DFT results

Calculations on hole carriers in SrCaMgSbP [Cmc21] with HSE06+SOC yield a thermoelectric power at 300 K and a carrier density of 1e+18 cm⁻³ of 485 μV/K, a thermoelectric power at 300 K and a carrier density of 1e+19 cm⁻³ of 292 μV/K, a thermoelectric power at 300 K and a carrier density of 1e+20 cm⁻³ of 130 μV/K and a thermoelectric power at 300 K and a carrier density of 1e+21 cm⁻³ of 34 μV/K.
With HSE06+SOC, we obtain for n-type carriers in BaSnV2O8 [C2/m] a thermoelectric power at 300 K and a carrier density of 1e+18 cm⁻³ of -716 μV/K, a thermoelectric power at 300 K and a carrier density of 1e+19 cm⁻³ of -518 μV/K, a thermoelectric power at 300 K and a carrier density of 1e+20 cm⁻³ of -320 μV/K and a thermoelectric power at 300 K and a carrier density of 1e+21 cm⁻³ of -127 μV/K.